Calculated properties

According to PBEsol on r²SCAN+rVV10 geometries, a substrate-free ZrO2 film 5 cation layers thick, cut parallel to the (011) plane of the antipolar Pbca crystal (indices in the a, b, c = 10.1, 5.3, 5.1 Å setting, adsorbate-free) (remark: not checked against measurements) has a surface energy σ (mean of both faces) of 1.6 J/m^2, an energy with respect to the bulk monoclinic (P21/c) phase of 776.4 meV per cation, a bulk energy of the parent phase with respect to monoclinic P21/c bulk of 41.0 meV per cation and an absolute difference in E_vac between the top and bottom surfaces of 0.01 eV. According to r²SCAN on r²SCAN+rVV10 geometries, a freestanding (110)-oriented HfO2 thin film 8 cation layers thick, cut from the ferroelectric orthorhombic Pca2_1 phase (c as the polar axis, biaxial strain of +3%, no adsorbates) (remark: not checked against measurements) has a surface energy σ (mean of both faces, relative to the equally strained crystal) of 1.7 J/m^2, an energy above the unstrained bulk P21/c phase of 629.4 meV per cation, a relative energy of the identically strained bulk counterpart (unstrained monoclinic P21/c bulk taken as zero) of 127.9 meV per cation and an absolute difference in E_vac between the top and bottom surfaces of 0.00 eV. At the r²SCAN on r²SCAN+rVV10 geometries level, a free-standing (-101) film of 8 cation layers cut from monoclinic (P21/c) Hf0.5Zr0.5O2 (Hf and Zr in alternate planes, with 2 H2O taken up on each face per 35 Å² cell) (remark: the same calculation in r2SCAN+rVV10 missed its lab check) shows a surface energy σ (mean of both faces, relative to the crystal and free H2O at 0 K) of 0.1 J/m^2 and an average adsorption energy E_ads per H2O molecule, referenced to the clean slab (negative if favourable) of -1.544 eV.